Simulation summary

Q: What does PBE+D3(BJ) give for the AsSbSnZn (112̄0) surface (R3m) (film thickness 10.6 Å)?
A: The theoretical smallest direct gap is 0.410 eV.